Computed values

At the hybrid DFT (HSE06) level, Mg6CdZnSe8 (space group P4/mmm) (on the lattice of Mg6CdZnS8) shows a calculated smallest valence-to-conduction band gap at the same k-point of 1.019 eV.

At the DFT (r2SCAN) level, Zr2As (space group I4/mmm) (remark: without LO-TO splitting) shows an ω_max(Γ) of 280 cm^-1.

According to PET-OMat-S (machine-learned potential), NaLaSeS (space group C2/m) has a volume of 27.3 A^3/atom.

At the DFT (PBEsol) level, LiAlSe2 (space group P-4m2) shows a static k value of 7.6.

According to DFT (r2SCAN), ScCdNi4 (space group F-43m) (remark: without LO-TO splitting) has an ω_max(Γ) of 344 cm^-1.

According to HSE12s, MoGeO2 (space group C2/m) (on the lattice of MoSnO2) has a calculated energy band gap of 0.00 eV.

At the DFT (PBEsol) level, AgInI4 (space group I-4) shows a softest optical mode frequency at q = 0 (negative if unstable) of 25.98 cm^-1, an average electronic part of the relative permittivity of 4.804 and a directionally averaged long-wavelength refractive index of 2.192.

At the DFT (LDA) level, half-Heusler HfPtGe shows a softest optical mode frequency at q = 0 (negative if unstable) of 176.6 cm^-1.

According to DFT (PBEsol), V2S3 (space group R-3c) has an E_form of -1.04 eV atom⁻¹.

According to MS1, ZrTa3O6 (space group R-3) has an E_form of -2.70 eV atom⁻¹.

At the optB86b-vdW level, K2ZnSe2 (space group Ibam) (on the lattice of K2ZnTe2) shows a calculated energy band gap of 1.54 eV.

At the DFT (PBEsol) level, Lu2C3N6 (space group R-3c) shows an average electronic part of the relative permittivity of 3.949, a directionally averaged long-wavelength refractive index of 1.987 and an optical birefringence (extraordinary minus ordinary) of 0.614.

At the DFT (PBEsol) level, Sb4AlP4As (space group I-4m2) shows a calculated energy band gap of 0.00 eV.

At the r2SCAN+D3(BJ) level, TaNbPt2S6Se2 (space group Cm) (-4.5% biaxial strain in the (001) plane, other dimensions held) shows a N(E) within ~0.4 eV of EF of 0.322 states/eV per atom, a strain energy Es of 35.35 meV atom⁻¹ and a ⟨σ∥⟩ (tension positive) of -7.410 GPa.

According to BEEF-vdW, ZrWCoSi2 (space group I-4m2) has a C13 of 141.6 GPa, a C33 of 285.9 GPa, a C44 of 56.23 GPa, a maximum local spin moment of 0.999 μ_B, a Poisson's ratio νH in the Hill approximation of 0.357 and a longitudinal wave velocity of the polycrystalline aggregate of 5.453 km/s.

According to DFT (PBEsol), Ti2Sn2Te3SSe4 (space group P1) (+1.2% shear strain between [010] and [001]) has a softest optical mode frequency at q = 0 (negative if unstable) of 25.43 cm^-1.